[RPA@r²SCAN] SrNa2S2 (P-3m1): ΔE_f = -1.83 eV atom⁻¹
[DFT-r2SCAN] La2NiLiGe4 (Amm2, No. 38): ΔE_f = -0.77 eV atom⁻¹
[DFT (LDA)] BaAg2AlTe4 (I-42m, No. 121) (remark: doubtful: it includes the strain energy of another functional's geometry): ΔE_f = -0.53 eV atom⁻¹
[DFT (LDA)] C22H24Te4 (P-1, No. 2) (remark: doubtful: it includes the strain energy of another functional's geometry): ΔE_f = 0.03 eV atom⁻¹